m-ZrO2(-111) surface, adsorbate-free, reaction GaMe3 → GaMe2* + Me* (dissociative adsorption), 1.33 nm² cell; r2SCAN+rVV10 (remark: charges from the smooth valence density); adsorbed-product Bader charge summed over the atoms from the gas 0.11 e